At the r2SCAN level, an O atom (bonded to 3 In and 1 Zn; 3.43 Å from the defect) at an O vacancy holding two H (charge +2; as one H on metal and a hydroxyl; the missing O was bonded to 1 In and 2 Ga; nearest metals Ga at 1.9 Å, Ga at 2.1 Å, In at 2.3 Å, Zn at 2.9 Å and Zn at 3.1 Å) in am-InGaZnO<sub>4</sub> (remark: not checked against measurements; a learned potential made the glass; includes a lasting rearrangement of the glass; without the cell's charged background, about 0.2 eV higher per unit of positive charge; with the core hole its sign may differ) shows an initial-state O 1s binding energy relative to the average for oxygen in the defect-free film of -0.13 eV and a change in the atom's initial-state O 1s binding energy on introducing the defect of 0.14 eV.
At the r²SCAN on r²SCAN+rVV10 geometries level, a free-standing (100) film of 4 cation layers cut from cubic (Fm-3m) HfO2 (bare) (remark: not checked against measurements) shows a parent bulk phase energy with the monoclinic (P21/c) bulk set to zero of 233.2 meV per cation.
At the HSE06 on r²SCAN geometries level, Rb interstitial in a-Al<sub>2</sub>O<sub>3</sub> (q = +1, cell-to-cell mean) (remark: not checked against measurements; a learned potential made the glass; a lower path may be missing) shows a diffusion barrier for 10 Å of travel starting at the global-minimum site of 4.77 eV.
At the optB88-vdW//rev-vdW-DF2 level, the surface reaction CHNH<sub>2</sub>(a) → NH<sub>2</sub>(a) + CH(a) over Si-terminated PtSi(011) (axes b < a < c) (remark: not checked against measurements; the surface itself rearranges) shows a reaction energy with each species adsorbed separately of -0.13 eV.
At the r²SCAN molecular dynamics level, the recoil ejection of SiF from the surface of α-cristobalite SiO<sub>2</sub>(101) slab bearing 4.9 fluorine atoms per square nanometer (individual trajectory after a 24.24 eV surface-normal kick toward the vacuum on SiF as a whole, linked to the slab by 3 Si–O bonds, its Si located 1.45 Å below the uppermost atom, 1.63 nm² cell at 0 K) shows a restoring force on SiF at 5.45 fs of 10.07 eV/Å, a restoring force on SiF at 11.11 fs of 12.26 eV/Å, a restoring force on SiF at 18.4 fs of 7.62 eV/Å, a restoring force on SiF at 26.95 fs of 4.49 eV/Å, a restoring force on SiF at 37.5 fs of 2.39 eV/Å and a restoring force on SiF at 48.12 fs of 1.95 eV/Å.
According to optB88-vdW//rev-vdW-DF2, the reaction Ir(Me-amd)(CO)2* → Ir(CH3NC(CH3)NCH2)(CO)2* + H* on Ir(111) (Me-amd: N,N'-dimethylacetamidinate) (remark: this method puts whole depositions too far uphill) has a reaction energy with each species adsorbed separately of -0.21 eV.
At the PBEsol ΔSCF on r²SCAN+rVV10 geometries level, an O atom (bonded to H and C) of intact adsorbed acetic acid on clean (0001) surface of ruthenium (surface coverage 0.99 nm⁻²) (remark: not checked against measurements) shows an O 1s core-electron binding energy shift (ΔCEBE) from the O with bonded neighbours H and C in AcOH vapour, once the pre-adsorption work function is added to the surface value of -1.90 eV.
At the r²SCAN+rVV10 level, the band of the Si-N stretch of NH bonded to Mo and Si (mixed with the Mo-N stretch of NH bonded to Mo and Si; motion of the slab's own bonds; one mode per cell) at the reacting site after the step N-H* + MoO2Cl2 → N-MoO2Cl* + HCl on NH<sub>2</sub>/H-terminated Si(100)-(2×1) (one of each per dimer, all NH<sub>2</sub> on the same side of the dimer row) (simulation cell of 1.2 nm²) (remark: the product may have lower forms) shows a harm. freq. of 589 cm⁻¹ and a harmonic frequency of the deuterated isotopologue (D replacing H) of 584 cm⁻¹.
At the harmonic transition-state theory on r²SCAN+rVV10//rev-vdW-DF2 level, the reaction MoCl4* → MoCl3* + Cl* on Mo(110) precovered with 7.1 NH per nm² (1.12 nm² cell) (remark: the same calculation in rev-vdW-DF2 missed its lab check on clean surfaces' barriers; the layer rearranges into a higher form than its reference, and a lower one may exist; it may split as it lands; the layer has a lower arrangement that the search missed; the barrier may be far too high, as the path may not begin at the reactant's lowest pose; the search may have missed a lower arrangement of the layer; may be too fast, as any rise to the separated fragments isn't counted) shows a log10 of the forward rate constant in s⁻¹ at 200 °C of 8.2, a log10 of the forward rate constant in s⁻¹ at 300 °C of 9.0 and a log10 of the forward rate constant in s⁻¹ at 400 °C of 9.6.
According to CCSD(T)//ωB97X-D3(BJ), the polar dissociation of an isolated SiH<sub>3</sub>I molecule to SiH<sub>2</sub>I⁺ and H⁻ by electron impact (remark: not checked against measurements) has a thermodynamic threshold energy at 0 K of 10.70 eV.
At the LAK on r²SCAN geometries level, an O atom (bonded to 4 In; 3.54 Å from the defect) at an O vacancy holding one H (charge -1; as H on metal; the missing O was bonded to 1 In and 2 Ga; nearest metals Ga at 1.8 Å, In at 2.1 Å, Ga at 2.7 Å, In at 3.2 Å and Zn at 3.3 Å) in amorphous InGaZnO_x (In/Ga/Zn molar ratio 2/1/1) (remark: such values missed their lab check; a learned potential made the glass; it may ionize in a larger cell; metals trap two of the electrons, and in HSE06 such forms are almost never as stable as charge +1; includes a lasting rearrangement of the glass) shows a ¹⁷O quadrupole coupling constant (C_Q) of -2.29 MHz.
According to r²SCAN with a full core hole, an O atom (neighbours Zn at 2.06 Å (which has 4 O), In at 2.09 Å (4 O), In at 2.12 Å (5 O); 2.04 Å from the defect) at an O vacancy (charge +2; the missing O was bonded to 4 In; nearest metals In at 1.8 Å, In at 2.2 Å, In at 2.2 Å, In at 2.8 Å and In at 3.6 Å) in amorphous InGaZnO_x (In/Ga/Zn molar ratio 5/1/6) (1 eV smearing, energy calibration from the experimental ZnO peak position) (remark: such values missed their lab check; a learned potential made the glass; includes a lasting rearrangement of the glass) has an oxygen K-edge XAS onset (0.25 Mb cross-section threshold) of 530.48 eV, a centre of gravity of the oxygen K-edge X-ray absorption spectrum over 528–548 eV of 538.14 eV, a photon energy of the 1st of 3 absorption maxima at the oxygen K edge of 532.7 eV, an energy of the 2nd of 3 maxima in the oxygen K-edge X-ray absorption spectrum of 538.2 eV and a photon energy at the 3rd of 3 O K-edge absorption maxima of 542.7 eV.